a Mn5B3(213) slab (I4/mcm) was studied in DFT (r2SCAN), where its surface energy per unit area equals 2.55 J/m².
Within DFT (r2SCAN), a SnNb2O6(100) slab (C2/c) is found to have a surface energy per unit area of 0.43 J/m².
Within r²SCAN+rVV10, a Tl4In2Se5(120) slab (Pna21) (remark: perhaps lowered by a distortion) is found to have a surface energy per unit area of 0.41 J/m².
a WFeB(112) slab (Pnma) was studied in DFT (r2SCAN), where its surface energy per unit area equals 3.18 J/m².
a CaNiPd2(211) slab (P4/mmm) was studied in DFT (PBEsol) (remark: perhaps lowered by a distortion), where its surface energy per unit area equals 1.07 J/m².
a Fe2Co4AlGe(01-18) slab (R-3m) was studied in DFT (r2SCAN), where its surface energy per unit area equals 2.34 J/m².
a Hf2Si(110) slab (I4/mcm) was studied in DFT (r2SCAN), where its surface energy per unit area equals 2.66 J/m².
a Cs4(CN)I3(010) slab (Cm) was studied in DFT (r2SCAN), where its surface energy per unit area equals 0.13 J/m².
Within DFT (r2SCAN), a LiMgPO4(010) slab (Pnma) is found to have a surface energy per unit area of 0.87 J/m².
Within DFT (r2SCAN), the (101) surface of Fe2NiCu (P4/mmm) is found to have a surface energy per unit area of 2.37 J/m².
a Ni3Pt4(107) slab (I4/mmm) was studied in DFT (r2SCAN), where its surface energy per unit area equals 1.76 J/m².
The (001) surface of Zr8TaN9 (I4/mmm) was studied in DFT (r2SCAN), where its surface energy per unit area equals 1.50 J/m².
Within r²SCAN+rVV10, a Sr2CdAs2(010) slab (Cmc21) is found to have a surface energy per unit area of 0.89 J/m².
Within DFT (r2SCAN), a Sr2Bi2O7(110) slab (Imma) (remark: may be polar) is found to have a surface energy per unit area of 1.03 J/m².
Within r²SCAN+rVV10, an AgMn2AlTe4(103) slab (P-4m2) (remark: may be polar) is found to have a surface energy per unit area of 0.47 J/m².
a HfPt6In(111) slab (Fm-3m) was studied in DFT (r2SCAN), where its surface energy per unit area equals 1.80 J/m².
a NaHgAs(30-31) slab (P-62m) was studied in r²SCAN+rVV10, where its surface energy per unit area equals 0.48 J/m².
The (010) surface of La4Mn3AlSi4B12 (C222) was studied in DFT (r2SCAN), where its surface energy per unit area equals 1.66 J/m².
Within DFT (r2SCAN), the (321) surface of Cs4AgAu3 (Im-3m) is found to have a surface energy per unit area of 0.18 J/m².
a Nb2Mo2Mn8InAlSn2(001) slab (P4/mmm) was studied in DFT (r2SCAN), where its surface energy per unit area equals 1.40 J/m².
Within DFT (r2SCAN), a V6Fe12Ga5Ge(010) slab (Cmmm) is found to have a surface energy per unit area of 2.17 J/m².
a La3ScO6(11-23) slab (R-3) was studied in DFT (r2SCAN), where its surface energy per unit area equals 0.99 J/m².
Within DFT (PBEsol), a HfN(01-18) slab (R-3m) is found to have a surface energy per unit area of 2.28 J/m².
a SrMo8O12(100) slab (P4/mnc) was studied in DFT (r2SCAN), where its surface energy per unit area equals 1.28 J/m².
The (100) surface of LaFe4Ga8 (I4/mmm) was studied in DFT (r2SCAN), where its surface energy per unit area equals 1.03 J/m².
Within DFT (r2SCAN), the (021) surface of Na3BP2O8 (C2/c) (remark: perhaps lowered by a distortion) is found to have a surface energy per unit area of 0.64 J/m².
Within DFT (r2SCAN), the (100) surface of MnIrSi (Pnma) is found to have a surface energy per unit area of 1.92 J/m².
Within DFT (r2SCAN), a NbPO5(001) slab (C2/c) (remark: may be polar) is found to have a surface energy per unit area of 1.00 J/m².
Within DFT (r2SCAN), a V3Co3GaGe2(11-21) slab (P-62m) is found to have a surface energy per unit area of 1.88 J/m².
a Na2HgSn(10-11) slab (P63/mmc) was studied in r²SCAN+rVV10, where its surface energy per unit area equals 0.55 J/m².
a KNbF6(100) slab (Fm-3m) was studied in DFT (r2SCAN), where its surface energy per unit area equals 0.08 J/m².
Within DFT (r2SCAN), a PrH3(501) slab (Pnnm) is found to have a surface energy per unit area of 0.74 J/m².